DFT results

PBE0@PBE run on ordered Hf₀.₅Zr₀.₅S₂, atomically thin sheet, biaxially strained in plane by -1.5% finished: computed band gap = 2.70 eV
PBE run on Se (selenium) (C2/m, #12), pressurized to 6 GPa finished: mean Fermi velocity = 5.681 10⁵ m/s